Computed values

ferroelectric orthorhombic HfO2, C on the O site, substitutional site 4a, first coordination shell 4 × Hf and 3 × O, average site-to-neighbour distance 2.33 Å
functional: HSE06 hybrid DFT
remark: this charge state isn't settled
d_min(C–O), q = +1: 1.44 Å
C displacement from the ideal lattice site, charge state +1: 0.45 Å
d_min(C–Hf), q = -1: 2.13 Å
C displacement from the ideal lattice site, charge state -1: 0.10 Å
d_min(C–Hf), q = -2: 2.07 Å
C displacement from the ideal lattice site, charge state -2: 0.05 Å

amorphous Al2O3 with 7.2 OH per nm², reaction Mo(cht)(CO)3 → Mo(cht)(CO)2* + CO (Mo(cht)(CO)3 = tricarbonyl(cycloheptatriene)molybdenum) at a full inhibitor layer of (dimethylamino)trimethylsilane (bound by SiMe3(NMe2) + H* → SiC3H9* + C2H7N; 2.7 per nm²), 1.11 nm² cell, gas at 10 Pa
functional: transition-state theory on ωB97M-V//r2SCAN+rVV10
remark: not checked against measurements; a spectator ligand has slipped on or left its metal; one patch of a glass that a learned potential made; the slab has a lower form; with estimated vibrations
log10(net TOF / s⁻¹) at 150 °C, without competing reactions: -17.8
log10(net TOF / s⁻¹) at 250 °C, without competing reactions: -14.9
log10(net TOF / s⁻¹) at 350 °C, without competing reactions: -12.8

Nb in Im-3m, interstitial O at the coherent twin boundary on (112), after sliding sideways from the ideal structure
functional: r2SCAN meta-GGA
remark: not checked against measurements; may be too low, as whole planes slid; may not be converged with the cell's size
segregation energy at the lowest-energy site in the fault (negative = bound): 0.158 eV

B2 AlRh in No. 221
functional: TASK
remark: not checked against measurements
ρ₀λ product (constant mean free path approximation): 16.8 ×10⁻¹⁶ Ω m²

layer of adsorbed SiF on silicon-terminated NbSi2 (10-12), lateral cell area: 1.53 nm²
functional: r2SCAN+rVV10//rev-vdW-DF2
remark: not checked against measurements
adlayer formation energy per adsorbate at 0.7 nm⁻², from HF(g), SiH4(g) and H2(g): -1.92 eV
adlayer formation energy per adsorbate at 2.0 nm⁻², from HF(g), SiH4(g) and H2(g): -1.98 eV
adlayer formation energy per adsorbate at 3.9 nm⁻², from HF(g), SiH4(g) and H2(g): -1.90 eV
adlayer formation energy per adsorbate at 7.8 nm⁻², from HF(g), SiH4(g) and H2(g): -1.64 eV
adlayer formation energy per adsorbate at 9.8 nm⁻², from HF(g), SiH4(g) and H2(g): -1.48 eV

reaction Al(iPr-amd)I* → Al(iPr-amd)* + I* on Al/Co-terminated CoAl(110), iPr-amd: N,N'-diisopropylacetamidinate
functional: rev-vdW-DF2
remark: this method puts whole depositions too far uphill; a bond is so stretched that an adsorbate may be little more than its pieces
energy of reaction with all species adsorbed separately: -0.02 eV

amorphous InGaZnO4 generated with a cooling rate of 3 K/ps, In atom (with a share of the trapped electrons; neighbours O at 2.16, 2.30, 2.33 and 2.42 Å; nearest metal Zn at 2.66 Å; 3.46 Å from the defect) at interstitial H (charge -1; as a hydroxyl; nearest metals Zn at 2.3 Å, Zn at 2.6 Å, Zn at 2.6 Å, In at 2.7 Å and Zn at 2.9 Å)
functional: r2SCAN meta-GGA
remark: such values missed their lab check, which had only other elements; a learned potential made the glass; metals trap two of the electrons, and in HSE06 such forms are almost never as stable as charge +1; includes a lasting rearrangement of the glass
C_Q(¹¹⁵In): -298 MHz
EFG asymmetry parameter η: 0.27

α-quartz O2Si in No. 154, B at an interstitial site, charge +2, spin 1/2, about C1 symmetry, nucleus: O with 2 Si at 1.61 to 1.62 Å, 3.14 Å from the atom with the most spin
functional: HSE06 hybrid DFT
remark: this charge is never the stable one
N_p↑ − N_p↓ in the atom's PAW sphere: 0.008 electrons

clean TiN(100), MoO2Cl2 adsorbed on a full inhibitor layer of trimethoxy(phenyl)silane (bound by SiPh(OMe)3 → SiC8H11O2* + CH3O*; 1.1 per nm²), surface cell area 1.78 nm², p = 10 Pa
functional: transition-state theory on rev-vdW-DF2//r2SCAN+rVV10
remark: not checked against measurements; its electronic state is in doubt; with estimated vibrations
lg θ_eq for molecular adsorption at 400 °C, with no reactions considered: 0.0

wurtzite-type ZnO with calcium substituted on 8.33% of the cation sites, (0001) thin film under -2% biaxial strain, one quasirandom Zn44Ca4O48 supercell, monodomain state
functional: DFT-LDA
remark: the same calculation in r2SCAN+rVV10 missed its lab check
effective d33 of a film clamped by its substrate, along the film normal: 4.63 pm/V

wurtzite-type AlN with scandium substituted on 25% of the cation sites, uniform switching path through layered-hexagonal, (0001) film, ε_biax = -3%, one quasirandom Al36Sc12N48 cell
functional: r2SCAN+rVV10
remark: this method missed its lab check; real films switch at far lower fields
ideal coercive field from the steepest point of the switching energy profile, forward: 40.8 MV/cm
E_c (intrinsic, max. path slope, backward): 40.6 MV/cm

AlRu in No. 221, freestanding nanowire (growth direction [111], diameter 0.57 nm), 10 atoms/cell, cell formula Al5Ru5
functional: RPBE on rescaled r2SCAN geometries
remark: not checked against measurements
energy per atom relative to the bulk crystal at 0 K: 1.398 eV atom⁻¹
surface excess energy based on nominal area at 0 K: 2.35 J m⁻²

the Σ3 (77-5)/(-1 -1 11)[1-10] asymmetric tilt grain boundary in fcc Cu
functional: DFT (PBEsol)
remark: the same calculation in r2SCAN missed its lab check; may depend on the cell's size
grain boundary energy: 0.681 J m⁻²

a-HfO2/a-Al2O3 stack, O atom (bonded to 2 Al at 1.74 to 2.12 Å and 1 Hf at 1.99 Å; 0.5 Å into the amorphous Al2O3 from the interface) in a stack
functional: PBEsol ΔSCF on HSE06 geometries
remark: atoms' shifts narrowly missed their lab check; one small model of the interface; the band offset between the layers probably has the wrong sign
ΔE_B(O 1s) referenced to the average line position inside the a-HfO2 layer: 0.83 eV
ΔE_B(O 1s, initial state) relative to the amorphous HfO2 interior mean: 0.28 eV
ΔBE(O 1s) from final-state screening (vs. a-HfO2 interior average): 0.55 eV

Al-terminated θ-CuAl2(110) roughened by a half-monolayer strip of its own atoms between two straight steps, cut with its top layer 1.35 Å above the next (Al) layer, termination variant 1, steps about 12.7 Å apart, 122 Å² surface cell
functional: LAK + Boltzmann transport
remark: the same calculation in r2SCAN missed its lab check on pure metals
1 − p, with p the Fuchs specularity parameter (0 for specular reflection): 0.814
one surface's contribution to (ρ − ρ_0)d in a thick film, averaged over all current directions: 10.94 μΩ cm nm
per-surface coefficient of the 1/thickness term in thick-film resistivity along [001], parallel to the step edges: 8.88 μΩ cm nm
thick-film resistivity increase times thickness per surface for current along [1-10], perpendicular to the steps: 13.00 μΩ cm nm

5-layer stack of MoS2 in AbA CaC AbA BcB CbC stacking, stacking listed bottom to top, anions in uppercase
functional: DFT-LDA
remark: not checked against measurements
VB edge position relative to E_vac on the upper side: -5.480 eV
E_CBM w.r.t. the vacuum above the top surface: -4.693 eV